Calculated properties

We ran rev-vdW-DF2//r²SCAN+rVV10 on HfI4 adsorbed on fluorinated monoclinic HfO2(-111), with 18.3 F per nm² (coverage 0.76 per nm², reacted: split into HfI3 (on F) and I (on Hf), 1 Hf-I bond opened) (remark: not checked against measurements; the surface is metastable, as it has a lower form; other products may be lower) and found that its reaction energy for chemisorption from the gas, with reaction at the surface (negative = exothermic) is -1.03 eV.